Simulation summary

Calculations on monoclinic Rb2LaCeTe4 (P2/m) with r²SCAN+rVV10 yield a Ce–Te nearest-neighbor distance of 3.22 Å, a La–Te nearest-neighbor distance of 3.24 Å and a Rb–Te nearest-neighbor distance of 3.64 Å.
With r²SCAN, we obtain for orthorhombic Y6Co2Au (Immm) a smallest cobalt–cobalt separation d_min of 2.17 Å, an Y–Co nearest-neighbor distance of 2.76 Å and an Y–Au nearest-neighbor distance of 2.93 Å.
With r²SCAN, we obtain for orthorhombic NaSiON (Pca21) a Si–O nearest-neighbor distance of 1.61 Å, a Si–N nearest-neighbor distance of 1.75 Å and a Na–O nearest-neighbor distance of 2.28 Å.
With r²SCAN, we obtain for NiCu4Al5 (C2/m) a Cu–Al nearest-neighbor distance of 2.38 Å and a Ni–Al nearest-neighbor distance of 2.44 Å.
Calculations on monoclinic K2TlUTe4 (P2/m) with r²SCAN+rVV10 yield a U–Te nearest-neighbor distance of 3.00 Å, a Tl–Te nearest-neighbor distance of 3.25 Å and a K–Te nearest-neighbor distance of 3.42 Å.
With r²SCAN+U+rVV10, we obtain for VIBr (P21/m) a V–Br nearest-neighbor distance of 2.65 Å and a V–I nearest-neighbor distance of 2.84 Å.
Calculations on orthorhombic Ti5AuZn6 (Immm) with r²SCAN yield a Ti–Zn nearest-neighbor distance of 2.71 Å, an Au–Zn nearest-neighbor distance of 2.73 Å and a smallest titanium–titanium separation d_min of 2.78 Å.
With r²SCAN+rVV10, we obtain for monoclinic C10H9NO (P21) a C–H nearest-neighbor distance of 1.08 Å, a C–N nearest-neighbor distance of 1.16 Å, a C–O nearest-neighbor distance of 1.22 Å and a smallest carbon–carbon separation d_min of 1.39 Å.
With r²SCAN+rVV10, we obtain for triclinic KAg2IrBr8 (P-1) an Ir–Br nearest-neighbor distance of 2.48 Å, an Ag–Br nearest-neighbor distance of 2.57 Å and a K–Br nearest-neighbor distance of 3.17 Å.
Calculations on tetragonal LaRh2GaGe (I4mm) with r²SCAN yield a Rh–Ge nearest-neighbor distance of 2.45 Å, a Rh–Ga nearest-neighbor distance of 2.48 Å and a La–Ge nearest-neighbor distance of 3.29 Å.
With r²SCAN+U, we obtain for CoV5(PO4)6 (P1) a P–O nearest-neighbor distance of 1.48 Å, a V–O nearest-neighbor distance of 1.83 Å and a Co–O nearest-neighbor distance of 1.98 Å.
With r²SCAN+rVV10, we obtain for orthorhombic C2H6AlCl3Te (Pbcm) a C–H nearest-neighbor distance of 1.09 Å, an Al–Cl nearest-neighbor distance of 2.13 Å and a C–Te nearest-neighbor distance of 2.14 Å.
Calculations on hexagonal Sc2CrCo3 (P63/mmc) with r²SCAN yield a smallest cobalt–cobalt separation d_min of 2.39 Å, a Cr–Co nearest-neighbor distance of 2.54 Å and a Sc–Co nearest-neighbor distance of 2.87 Å.
With r²SCAN, we obtain for orthorhombic Y2Pd5Ga5 (Pmmm) a Pd–Ga nearest-neighbor distance of 2.57 Å and an Y–Pd nearest-neighbor distance of 2.89 Å.
Calculations on tetragonal ordered CsMg0.5Cd0.5Bi (P-4m2) with r²SCAN+rVV10 yield a Cd–Bi nearest-neighbor distance of 3.02 Å, a Mg–Bi nearest-neighbor distance of 3.02 Å and a Cs–Bi nearest-neighbor distance of 3.83 Å.
Calculations on CaInPuBr6 (P-31c) with r²SCAN+U yield a Pu–Br nearest-neighbor distance of 2.89 Å, a Ca–Br nearest-neighbor distance of 2.90 Å and an In–Br nearest-neighbor distance of 3.31 Å.
With r²SCAN+rVV10, we obtain for orthorhombic SrAgBi (Pnma) an Ag–Bi nearest-neighbor distance of 2.88 Å and a Sr–Ag nearest-neighbor distance of 3.39 Å.
Calculations on tetragonal ordered Mg0.25Zn0.75Ag (P4/mmm) with r²SCAN yield an Ag–Zn nearest-neighbor distance of 2.72 Å and a Mg–Ag nearest-neighbor distance of 2.79 Å.
Calculations on Y5Zn (C2/m) with r²SCAN yield an Y–Zn nearest-neighbor distance of 3.02 Å and a smallest yttrium–yttrium separation d_min of 3.39 Å.
With r²SCAN+rVV10, we obtain for orthorhombic NaIn2I3 (Immm) a Na–I nearest-neighbor distance of 3.19 Å and an In–I nearest-neighbor distance of 3.39 Å.
Calculations on hexagonal Ti5Ga3 (P63/mcm) with r²SCAN yield a Ti–Ga nearest-neighbor distance of 2.60 Å and a smallest titanium–titanium separation d_min of 2.65 Å.
Calculations on triclinic C7H9CoNO7 (P-1) with r²SCAN+U+rVV10 yield a H–O nearest-neighbor distance of 0.98 Å, a H–C nearest-neighbor distance of 1.08 Å, a C–O nearest-neighbor distance of 1.26 Å, a N–C nearest-neighbor distance of 1.33 Å, a smallest carbon–carbon separation d_min of 1.38 Å and a Co–O nearest-neighbor distance of 2.03 Å.
With r²SCAN, we obtain for monoclinic Tl2MnHf2S6 (C2/m) a Hf–S nearest-neighbor distance of 2.55 Å, a Mn–S nearest-neighbor distance of 2.59 Å and a Tl–S nearest-neighbor distance of 3.18 Å.
With r²SCAN+rVV10, we obtain for monoclinic RbAgPu2Br8 (P2/m) an Ag–Br nearest-neighbor distance of 2.79 Å, a Pu–Br nearest-neighbor distance of 2.81 Å and a Rb–Br nearest-neighbor distance of 3.24 Å.
Calculations on Li2VF5·H2O (P-1) with r²SCAN+U yield an O–H nearest-neighbor distance of 0.98 Å, a H–F nearest-neighbor distance of 1.72 Å, a Li–F nearest-neighbor distance of 1.83 Å and a V–F nearest-neighbor distance of 1.90 Å.
With r²SCAN+rVV10, we obtain for monoclinic ScPaTe4 (C2/m) a Sc–Te nearest-neighbor distance of 2.94 Å and a Pa–Te nearest-neighbor distance of 2.96 Å.
With r²SCAN, we obtain for SrCaLa2Ni (P4/mmm) a La–Ni nearest-neighbor distance of 2.77 Å, a Ca–Ni nearest-neighbor distance of 2.99 Å and a Sr–Ca nearest-neighbor distance of 3.92 Å.
With r²SCAN, we obtain for Ca6Ag16N (Im-3m) a Ca–N nearest-neighbor distance of 2.50 Å and a smallest silver–silver separation d_min of 2.79 Å.
With r²SCAN, we obtain for monoclinic CaCeCuS4 (P21/m) a Cu–S nearest-neighbor distance of 2.24 Å, a Ce–S nearest-neighbor distance of 2.71 Å and a Ca–S nearest-neighbor distance of 2.79 Å.
With r²SCAN+rVV10, we obtain for monoclinic K2PmTbSe4 (P2/m) a Tb–Se nearest-neighbor distance of 2.89 Å, a Pm–Se nearest-neighbor distance of 2.94 Å and a K–Se nearest-neighbor distance of 3.26 Å.
Calculations on Ba6ZnMn2Cl6F12 (P-3) with r²SCAN+U yield a Mn–F nearest-neighbor distance of 2.13 Å, a Zn–Cl nearest-neighbor distance of 2.48 Å and a Ba–F nearest-neighbor distance of 2.63 Å.
With r²SCAN+rVV10, we obtain for tetragonal CsBeP (P4/nmm) a Be–P nearest-neighbor distance of 2.27 Å and a Cs–P nearest-neighbor distance of 3.37 Å.